Calculated properties

crystal & symmetry & method & result \\
\hline
NiMgRb2F6 & P4/mmm, no. 123 & r²SCAN+U & mean Bader basin volume V_Bader of Rb 20.9 Å^3; mean Bader basin volume V_Bader of Mg 4.6 Å^3; mean Bader basin volume V_Bader of Ni 8.8 Å^3; mean Bader basin volume V_Bader of F 13.2 Å^3 \\
TlCs4F5 & I4, no. 79 & DFT (r2SCAN) & mean Bader basin volume V_Bader of Cs 35.4 Å^3; mean Bader basin volume V_Bader of Tl 31.5 Å^3; mean Bader basin volume V_Bader of F 17.5 Å^3 \\
BiIn2Sc5 & I4/mcm, no. 140 & DFT (r2SCAN) & mean Bader basin volume V_Bader of Sc 14.9 Å^3; mean Bader basin volume V_Bader of In 35.8 Å^3; mean Bader basin volume V_Bader of Bi 42.1 Å^3 \\
MgCu6In & Amm2 & DFT (r2SCAN) & mean Bader basin volume V_Bader of Mg 5.5 Å^3; mean Bader basin volume V_Bader of Cu 14.3 Å^3; mean Bader basin volume V_Bader of In 16.2 Å^3 \\
Cr4AlSe8 & F-43m, no. 216 & DFT (r2SCAN) & mean Bader basin volume V_Bader of Al 6.7 Å^3; mean Bader basin volume V_Bader of Cr 10.6 Å^3; mean Bader basin volume V_Bader of Se 29.1 Å^3 \\
SnRh4La2Ge3 & P-4m2, no. 115 & DFT (r2SCAN) & mean Bader basin volume V_Bader of La 21.0 Å^3; mean Bader basin volume V_Bader of Rh 20.4 Å^3; mean Bader basin volume V_Bader of Sn 18.9 Å^3; mean Bader basin volume V_Bader of Ge 16.9 Å^3 \\
AgTeS2O8 & C2/m, no. 12 & r²SCAN+rVV10 & mean Bader basin volume V_Bader of Ag 18.8 Å^3; mean Bader basin volume V_Bader of Te 20.3 Å^3; mean Bader basin volume V_Bader of S 3.8 Å^3; mean Bader basin volume V_Bader of O 14.7 Å^3 \\
Ta3GdO9 & P-1, no. 2 & DFT (r2SCAN) & mean Bader basin volume V_Bader of Gd 13.8 Å^3; mean Bader basin volume V_Bader of Ta 9.1 Å^3; mean Bader basin volume V_Bader of O 14.5 Å^3 \\
PtCs2TeSe & Imm2, no. 44 & r²SCAN+rVV10 & mean Bader basin volume V_Bader of Cs 37.1 Å^3; mean Bader basin volume V_Bader of Pt 27.1 Å^3; mean Bader basin volume V_Bader of Te 38.5 Å^3; mean Bader basin volume V_Bader of Se 32.7 Å^3 \\
NiAsS & P2_1/c, no. 14 & DFT (r2SCAN) & mean Bader basin volume V_Bader of Ni 10.8 Å^3; mean Bader basin volume V_Bader of As 17.8 Å^3; mean Bader basin volume V_Bader of S 18.6 Å^3 \\
In3CuCa4 & P4/mmm, no. 123 & DFT (r2SCAN) & mean Bader basin volume V_Bader of Ca 15.4 Å^3; mean Bader basin volume V_Bader of Cu 32.0 Å^3; mean Bader basin volume V_Bader of In 40.1 Å^3 \\
AlMo4S8 & R3m & DFT (r2SCAN) & mean Bader basin volume V_Bader of Al 5.4 Å^3; mean Bader basin volume V_Bader of Mo 12.8 Å^3; mean Bader basin volume V_Bader of S 22.2 Å^3 \\
Al3RhLa3Si2 & P-62m, no. 189 & DFT (r2SCAN) & mean Bader basin volume V_Bader of La 22.2 Å^3; mean Bader basin volume V_Bader of Rh 29.5 Å^3; mean Bader basin volume V_Bader of Al 15.1 Å^3; mean Bader basin volume V_Bader of Si 28.9 Å^3 \\
Cs4Ce3YS8 & R-3m & r²SCAN+rVV10 & mean Bader basin volume V_Bader of Cs 36.7 Å^3; mean Bader basin volume V_Bader of Ce 20.7 Å^3; mean Bader basin volume V_Bader of Y 15.1 Å^3; mean Bader basin volume V_Bader of S 33.6 Å^3 \\
CaMg2Pd3 & P4/mmm & DFT (r2SCAN) & mean Bader basin volume V_Bader of Ca 13.2 Å^3; mean Bader basin volume V_Bader of Mg 5.7 Å^3; mean Bader basin volume V_Bader of Pd 26.9 Å^3 \\
ZnRhNiNb & I-4m2, no. 119 & DFT (r2SCAN) & mean Bader basin volume V_Bader of Nb 13.0 Å^3; mean Bader basin volume V_Bader of Ni 12.8 Å^3; mean Bader basin volume V_Bader of Rh 17.3 Å^3; mean Bader basin volume V_Bader of Zn 11.9 Å^3 \\
Fe2YP2 & I4/mmm, no. 139 & DFT (r2SCAN) & mean Bader basin volume V_Bader of Y 13.9 Å^3; mean Bader basin volume V_Bader of Fe 11.2 Å^3; mean Bader basin volume V_Bader of P 16.7 Å^3 \\
TiMnSe3 & P2_1/m, no. 11 & r²SCAN+rVV10 & mean Bader basin volume V_Bader of Mn 11.9 Å^3; mean Bader basin volume V_Bader of Ti 10.1 Å^3; mean Bader basin volume V_Bader of Se 29.0 Å^3 \\
Ag2GeSbSe4 & Pmn2_1, no. 31 & r²SCAN+rVV10 & mean Bader basin volume V_Bader of Ag 18.7 Å^3; mean Bader basin volume V_Bader of Ge 17.8 Å^3; mean Bader basin volume V_Bader of Sb 21.5 Å^3; mean Bader basin volume V_Bader of Se 25.2 Å^3 \\
Ni3CrP4O16 & Pm, no. 6 & r²SCAN+U & mean Bader basin volume V_Bader of Ni 8.3 Å^3; mean Bader basin volume V_Bader of Cr 7.2 Å^3; mean Bader basin volume V_Bader of P 2.8 Å^3; mean Bader basin volume V_Bader of O 13.3 Å^3 \\
BiSr4AsN & Cmcm, no. 63 & r²SCAN+rVV10 & mean Bader basin volume V_Bader of Sr 20.5 Å^3; mean Bader basin volume V_Bader of Bi 57.1 Å^3; mean Bader basin volume V_Bader of As 50.6 Å^3; mean Bader basin volume V_Bader of N 19.2 Å^3 \\
C3H5N7O2 & Cc & r²SCAN+rVV10 & mean Bader basin volume V_Bader of C 6.9 Å^3; mean Bader basin volume V_Bader of H 2.9 Å^3; mean Bader basin volume V_Bader of O 14.2 Å^3; mean Bader basin volume V_Bader of N 13.1 Å^3 \\
GaHfTa2N2 & P63/mmc & DFT (r2SCAN) & mean Bader basin volume V_Bader of Ga 17.7 Å^3; mean Bader basin volume V_Bader of Hf 10.3 Å^3; mean Bader basin volume V_Bader of Ta 14.7 Å^3; mean Bader basin volume V_Bader of N 10.6 Å^3 \\
Al9Ni3Hf2 & C2/c, no. 15 & DFT (r2SCAN) & mean Bader basin volume V_Bader of Hf 16.5 Å^3; mean Bader basin volume V_Bader of Ni 24.6 Å^3; mean Bader basin volume V_Bader of Al 11.0 Å^3 \\